{"compound": "gas-phase ion-pair formation e⁻ + Ru(CO)2(tBu-dad) → Ru(CO)2⁺ + tBu-dad⁻ + e⁻", "system": "tBu-dad: 1,4-di-tert-butyl-1,4-diazabutadiene", "method": "PBE0-D3(BJ)//ωB97X-D3(BJ)", "remark": "not checked against measurements; a ground state's spin is unsure", "thermochemical reaction threshold ΔE(0 K) [eV]": 10.12}
{"compound": "magnesia", "space_group": "Fm-3m, #225", "system": "substitutional Ni impurity at the Mg site, net spin 2 μB at charge 0 and 1 μB at charge -1", "method": "DFT (r2SCAN)", "remark": "from an extrapolated curve; such values missed their lab check", "reorganisation energy λ for q = -1, starting at the q = 0 equilibrium geometry [eV]": 1.32, "Huang–Rhys S of the final charge state -1 after a vertical transition at the geometry of charge state 0": 19}
{"compound": "P on the Mo site at the (103)[010] symmetric tilt grain boundary in C11b MoSi2", "system": "one solute atom per 0.99 nm²", "method": "RPBE", "remark": "not checked against measurements", "ΔE_seg for the lowest-energy segregation site, bulk MoSi2 substitutional reference (negative = attractive) [eV]": -1.27}
{"compound": "Ni(cyclo[C(CHCH3)CHCHCHCH]) adsorbed on Ni-terminated δ-Ni2Si(100) (axes b < a < c) precovered with 15.3 Si per nm²", "system": "1.05 nm² cell", "method": "RPBE//rev-vdW-DF2", "remark": "the same calculation in rev-vdW-DF2 missed its lab check on clean surfaces", "formation energy w.r.t. Ni(s) + CH4(g) + H2(g) [eV]": 7.81}
{"compound": "monoclinic ZrO2", "space_group": "P21/c", "system": "Ga on Zr's site next to Nb on Zr's site, charge +1, spin 1/2, about C1 symmetry, nucleus: O with 1 Ga at 2.15 Å and 2 Zr at 2.27 to 2.31 Å, with the most spin", "method": "hybrid DFT (HSE06)", "remark": "a lower, rearranged state exists", "isotropic hyperfine interaction with the oxygen-17 nucleus [MHz]": -48.9, "axial component of the ¹⁷O hyperfine tensor, (A∥ − A_iso)/2 [MHz]": -130, "¹⁷O quadrupolar coupling constant CQ [MHz]": -14.5, "quadrupole asymmetry parameter": 0.26, "spin-up minus spin-down electron count in the atom's Voronoi cell [electrons]": 0.893, "atomic s spin population ρs (PAW sphere) [electrons]": 0.013}
{"compound": "Mo(CH2CHCHCH2)2 + SiH4 → MoH(CH2CHCHCH2)2(SiH3) (gas phase, oxidative addition)", "method": "r2SCAN-D4//ωB97X-D3(BJ)", "remark": "the same calculation in ωB97M-V missed its lab check on activation energies; a lower saddle may exist; part of the path wasn't followed, so the barrier may be higher", "ΔH‡ (298 K, triplet path, relative to separated reactants) [kJ mol⁻¹]": -10.9}
{"compound": "the reaction SiH2Cl2* → SiH2Cl* + Cl* on Si-terminated TaSi2(10-12) precovered with 7.9 Br per nm²", "system": "1.53 nm² cell", "method": "harmonic transition-state theory on rev-vdW-DF2", "remark": "this method missed its lab check on clean surfaces' barriers; the surface itself rearranges; the layer rearranges into a lower form than its reference; the layer rearranges into a higher form than its reference, and a lower one may exist; an adsorbed state may be short-lived; the layer has a lower arrangement that the search missed; may include a further rebuilding of the surface; only an estimate, as no saddle converged", "log10 of the reverse rate coefficient in s⁻¹ per surface site at 300 °C, for unit coverages of the reacting species": 0.3}
{"compound": "reaction Si2H6* → 2 SiH3* on Ru/Si-terminated CsCl-type RuSi(110) precovered with 14.4 Si per nm²", "system": "0.97 nm² cell", "method": "harmonic transition-state theory on rev-vdW-DF2", "remark": "this method missed its lab check on clean surfaces' barriers; the surface itself rearranges", "log10 of the forward rate constant in s⁻¹ at 200 °C": 0.0, "log10 of the forward rate constant in s⁻¹ at 300 °C": 2.0, "log10 of the forward rate constant in s⁻¹ at 400 °C": 3.5, "log10 of the reverse rate coefficient in s⁻¹ per surface site at 300 °C, for unit coverages of the reacting species": -3.3, "base-10 logarithm of the reactive sticking coefficient at 300 °C": -10.1}
{"compound": "ZrO2 in the polar orthorhombic phase (space group Pca2_1, No. 29) with uncompensated V_O on 1.56% of O sites", "system": "(111) film at +2% biaxial strain, Zr32O63 cell, uniform polarization reversal with oxygen crossing the cation planes, through Pbcm", "method": "DFT (PBEsol)", "remark": "the same calculation in r2SCAN+rVV10 missed its lab check; real films switch at far lower fields", "intrinsic Ec from the steepest slope of the path (forward) [MV/cm]": 14.6, "theoretical intrinsic coercivity from the steepest slope of the polarization-reversal path, backward [MV/cm]": 14.7}
{"compound": "silicon (100) surface in the 2×1 reconstruction with one fluorine atom bonded to each dimer atom", "system": "Si atom (in SiH2; bonded to 2 H, and to F and Si of the surface) of reacted Si2H6 (split into H4Si (with no bond to the surface) and FH2Si (with F from the slab, on Si)), coverage 0.85 per nm²", "method": "r2SCAN ΔSCF on r2SCAN+rVV10 geometries", "remark": "not checked against measurements; other products may be lower", "Si 2p3/2 binding energy shift relative to Si bonded to 3 H and Si in gas-phase Si2H6 [eV]": 0.57, "initial-state contribution to the Si 2p3/2 core-level shift relative to Si bonded to 3 H and Si in gas-phase Si2H6 [eV]": 2.29, "ΔBE_final-state(Si 2p3/2) vs. Si bonded to 3 H and Si in Si2H6(g) [eV]": -1.72}
{"compound": "CoSi", "space_group": "P213", "system": "free-standing 1.1 nm thick (100) film, 20 atomic layers, both faces Co/Si-terminated and cut 0.87 Å above the next Co/Si layer, with 5.2 N atoms/nm² adsorbed in an ordered layer on the top face, 300 K, current along the more conductive in-plane <100> axis", "method": "PBEsol on rescaled r2SCAN geometries", "remark": "not checked against measurements; functionals differ widely on its moments", "Sharvin conductance per unit width with EF shifted by -0.2 eV [G₀/nm]": 3.35, "Sharvin conductance per unit width with EF shifted by -0.1 eV [G₀/nm]": 3.42, "Sharvin conductance per unit width with EF shifted by +0.1 eV [G₀/nm]": 3.38, "Sharvin conductance per unit width with EF shifted by +0.2 eV [G₀/nm]": 3.57}
{"compound": "In3AlAs4", "space_group": "P-43m, #215", "system": "Mn interstitial defect, an ordered alloy", "method": "DD-RSH-CAM", "remark": "this charge state isn't settled", "Mn–As nearest-neighbour bond length for charge +2 [angstrom]": 2.60}
{"compound": "a-InGaZnO (In:Ga:Zn = 5:1:3)", "system": "In atom (bonded to 6 O; 3.87 Å from the defect) at interstitial H (charge -1; as H on metal; nearest metals In at 2.0 Å, In at 2.0 Å, Zn at 2.6 Å, Zn at 3.0 Å and Ga at 3.2 Å)", "method": "LAK on r2SCAN geometries", "remark": "such values missed their lab check, which had only other elements; a learned potential made the glass; usually not the lowest form at this charge", "nuclear quadrupole interaction constant C_Q(¹¹⁵In) [MHz]": 103}
{"compound": "amorphous oxide of Ga and Zn in the atomic ratio 2:1", "system": "Zn atom (bonded to 3 O; to 4 O without the defect; 2.57 Å from the defect) at an O vacancy (charge 0; the missing O was bonded to 2 Ga and 2 Zn; nearest metals Ga at 1.6 Å, Ga at 1.8 Å, Zn at 2.5 Å, Zn at 2.6 Å and Zn at 2.8 Å)", "method": "LAK on r2SCAN geometries", "remark": "such values missed their lab check; a learned potential made the glass", "C_Q(⁶⁷Zn) [MHz]": 55.6}
{"compound": "vitreous GeSe2", "system": "reaction Se-Se + HCl → Se-Cl + H-Se of one molecule with one Se-Se bond, at one 2.34 Å bond picked for a low transition state and for a low product, with the attacked Se bonded to 1 Se and 1 Ge, and the leaving Se to 1 Se and 1 Ge at an angle of 101° to the bond", "method": "PBE0-D3(BJ) on r2SCAN+rVV10 geometries", "remark": "not checked against measurements; a learned potential made the glass; counted from a lower form of the glass", "pre-reactive complex energy relative to the separated reactants (free molecule and empty glass) [eV]": -0.46}
{"compound": "antipolar orthorhombic (Pbca) HfO2 co-doped with 3.12 cat.% Y and 3.12 cat.% P", "system": "stress-free, one quasi-random Hf30YPO64 cell", "method": "r2SCAN+rVV10", "V per cation [Å³]": 33.22}